{"formula": "YRu2CP", "sg": "C2/c", "xc": "HSE12s", "density of states within about 0.4 eV of the Fermi level [states/eV per atom]": 0.272}
{"formula": "Fe4Co8InGa3", "sg": "Pm-3m", "xc": "OFR2", "density of states within about 0.4 eV of the Fermi level [states/eV per atom]": 0.422, "spin polarisation near the Fermi level [%]": 7.37, "largest spin moment on one atom [μB]": 2.823}
{"formula": "Al4Ag3", "sg": "#160", "xc": "r2SCAN meta-GGA", "remark": "doubtful", "density of states within about 0.4 eV of the Fermi level [states/eV per atom]": 0.266}
{"formula": "CoMg", "sg": "#227", "xc": "DFT-LDA", "density of states within about 0.4 eV of the Fermi level [states/eV per atom]": 1.105, "spin polarisation near the Fermi level [%]": -37.46, "largest spin moment on one atom [μB]": 1.334}
{"formula": "GaIn3Mg12", "sg": "#123", "case": "neutral antisite In on the Mg sublattice (In_Mg) (site 3 of 5), 32-atom cell", "xc": "r2SCAN meta-GGA", "density of states within about 0.4 eV of the Fermi level [states/eV per atom]": 0.364}
{"formula": "MoSn3S4Te4", "sg": "Cm", "case": "Se substituting for Te (4-fold site), 1 in 8", "xc": "HSE06 hybrid DFT", "remark": "doubtful: the cells may differ in a second way, such as a distortion that only some of them made, so their differences needn't come from the stated change", "density of states within about 0.4 eV of the Fermi level [states/eV per atom]": 0.149}
{"formula": "Ti3Pt", "sg": "Pm-3n", "case": "Re substituting for Ti, 1 in 24", "xc": "HISS", "remark": "doubtful: the cells may differ in a second way, such as a distortion that only some of them made, so their differences needn't come from the stated change", "density of states within about 0.4 eV of the Fermi level [states/eV per atom]": 0.563}
{"formula": "Mg3Hf2TaN6", "sg": "C2/m", "xc": "HSE06 hybrid DFT", "density of states within about 0.4 eV of the Fermi level [states/eV per atom]": 0.132}